Computed values

Li-Al co-doped wurtzite ZnO with 25% Li and 25% Al on the cation sites, stress-free, one quasi-random Zn24Li12Al12O48 cell by r2SCAN+rVV10 → unit-cell volume per cation site 21.71 Å³, axial ratio 1.594, average internal parameter u 0.3804
pair of neutral Ni and Pd atoms in vacuum, lowest electronic state found, relative to the separate atoms by scalar-relativistic LDA (remark: not checked against measurements) → interatomic potential at 1.3 Å 26.71 eV, interatomic potential at 1.4 Å 15.15 eV, interatomic potential at 1.5 Å 7.919 eV, interatomic potential at 1.6 Å 3.258 eV, interatomic potential at 1.8 Å -1.312 eV, interatomic potential at 2 Å -2.773 eV
Mo_4 cluster on clean Si-Co-Si-trilayer-terminated CoSi<sub>2</sub>(111), lowest form found, unreacted with the surface by RPBE (remark: the same calculation in r2SCAN+rVV10 missed its lab check; a much lower form may have been missed; rests on an intact structure that is metastable against reacting with the surface; the flat form isn't level) → energy required to detach a single atom from the cluster onto the bare surface as an isolated adatom 0.52 eV
amorphous In-Ga mixed oxide with a molar In-to-Ga ratio of 1:1, In atom (bonded to 6 O; 2.72 Å from the defect) at interstitial H (charge +1; as a hydroxyl; nearest metals Ga at 2.5 Å, Ga at 2.6 Å, In at 2.7 Å, In at 3.0 Å and In at 3.0 Å) by r²SCAN (remark: such values missed their lab check, which had only other elements; a learned potential made the glass) → C_Q(¹¹⁵In) -105 MHz, quadrupolar asymmetry parameter η<sub>Q</sub> 0.78
Ga<sub>2</sub>O<sub>3</sub> in the amorphous phase, Ga atom (neighbours O at 1.90, 1.90, 1.92, 1.99 and 2.00 Å; nearest metal Ga at 2.84 Å; 3.65 Å from the defect) at an O vacancy (charge +1; the missing O was bonded to 3 Ga; nearest metals Ga at 1.7 Å, Ga at 2.1 Å, Ga at 2.4 Å, Ga at 2.6 Å and Ga at 3.3 Å) by LAK on r2SCAN geometries (remark: a learned potential made the glass; this form is never the stable one in HSE06) → spin-up minus spin-down s-electron count in the atomic PAW sphere 0.002 electrons, p spin population ρ<sub>p</sub> inside the atom's PAW sphere 0.002 electrons, n<sub>d</sub>↑ − n<sub>d</sub>↓ in the atom's PAW sphere 0.001 electrons
B2H6 adsorbed on Si(111), with one CH3 on each top Si atom, coverage 0.87 per nm², intact by rev-vdW-DF2//r2SCAN+rVV10 (remark: not checked against measurements) → E<sub>ad</sub> (negative values indicate attraction to the surface) -0.18 eV
N/Cu(111) with 1.5 N atoms nm⁻² adsorbed on the originally clean surface, 0.66 nm² cell by rev-vdW-DF2//r2SCAN+rVV10 (remark: r2SCAN+rVV10 missed its lab check on level shifts) → electronic work function 5.34 eV, change in work function from the unmodified surface 0.28 eV
amorphous In-Ga oxide (In:Ga = 1:2), O atom (bonded to 1 In and 3 Ga; to 3 Ga without the defect; 3.36 Å from the defect) at an O vacancy (charge 0; the missing O was bonded to 1 In and 3 Ga; nearest metals In at 1.8 Å, Ga at 1.9 Å, Ga at 2.3 Å, Ga at 2.3 Å and Ga at 3.2 Å) by r²SCAN (remark: not checked against measurements; a learned potential made the glass; with the core hole its sign may differ) → O 1s binding energy shift without final-state effects, relative to the O average in the defect-free film 0.95 eV, initial-state chemical shift of the O 1s XPS binding energy from the same atom's defect-free value 0.34 eV
IGZO (InGaZnO4) (space group P2/m), Tc on the Ga site, Ga and Zn ordered in rows, charge +2, spin 1, about Cs symmetry, nucleus: Tc with 5 O at 1.78 to 2.10 Å, part of the defect and with the most spin by HSE (remark: not checked against measurements) → quadrupole coupling eQVzz/h of ⁹⁹Tc 60.4 MHz, electric field gradient asymmetry parameter 0.33
gas-phase reaction [GaMe2(NMe2)]2 → 2 GaMe2(NMe2) by a collision-limit estimate on ωB97M-V//PBE0-D3(BJ) (remark: not checked against measurements) → upper-bound log10 k(p→∞) at 200 °C, with k in s⁻¹ -0.1, upper-bound log10 k(p→∞) at 300 °C, with k in s⁻¹ 3.4, upper-bound log10 k(p→∞) at 400 °C, with k in s⁻¹ 5.8
Al(CH<sub>3</sub>)<sub>2</sub>ClF* → Al(CH<sub>3</sub>)<sub>2</sub>Cl* + F* on Al/Rh-terminated RhAl(110) by RPBE//rev-vdW-DF2 (remark: this method puts whole depositions too far uphill) → reaction energy with each species adsorbed separately 0.43 eV
surface step MoO<sub>2</sub>Br<sub>2</sub>* + Si* ⟶ MoO<sub>2</sub>Br* + SiBr* on tetragonal MoSi<sub>2</sub>(112) terminated by Si by rev-vdW-DF2 (remark: this method puts whole depositions too far uphill; the surface itself rearranges) → reaction energy with each species adsorbed separately -0.50 eV
diamond-cubic Ge (space group Fd-3m), interstitial K, in the growth that favours it most, with chemical potentials relative to the elements of -0.58 eV for K by r2SCAN with HSE06 band edges (remark: an unsure finite-size correction; a lower state may be missing; not checked against measurements) → E<sub>form</sub> at the VBM (q = +1) 3.25 eV, formation energy for E<sub>F</sub> in the middle of the band gap 3.63 eV
W(110) with adsorbed SiH<sub>2</sub>F<sub>2</sub> by rev-vdW-DF2 → ZPE change on adsorption -0.03 eV, net adsorbate charge (Bader partitioning of the electron density) -0.70 e, ΔΦ<sub>ads</sub> at an area of 1.14 nm² per adsorbate 0.42 eV, highest unscaled harmonic adsorbate frequency ω<sub>max</sub> 1641 cm^-1
4H-SiC (space group P63mc), Ca on Si's site, 4H polytype, quasi-cubic (k) Si site, charge -2, no free-carrier scattering, 1e20 defects/cm³ by r2SCAN + T-matrix and Boltzmann transport (remark: this method missed its lab check on dopants that give free carriers; the defect's scattering is probably a little low) → mode-averaged phonon-defect scattering rate at ν = 2 THz 0.56 ns⁻¹, mode-averaged phonon-defect scattering rate at ν = 3 THz 4.3 ns⁻¹, mode-averaged phonon-defect scattering rate at ν = 4 THz 42 ns⁻¹, mode-averaged phonon-defect scattering rate at ν = 6 THz 190 ns⁻¹, mode-averaged phonon-defect scattering rate at ν = 8 THz 100 ns⁻¹, mode-averaged phonon-defect scattering rate at ν = 12 THz 83 ns⁻¹
ScAl<sub>7</sub>N<sub>8</sub> (scandium aluminum nitride) (space group Cm, No. 8), zinc atom occupying an aluminum lattice site (Zn<sub>Al</sub>), an ordered alloy, on the 2a site with 4 N neighbours at a mean 1.91 Å, with the pure elements as reservoirs by rev-vdW-DF2 with HSE06 band edges (remark: not checked against measurements) → formation energy for E<sub>F</sub> in the middle of the band gap 3.08 eV, defect charge state q (E<sub>F</sub> at midgap) -1 e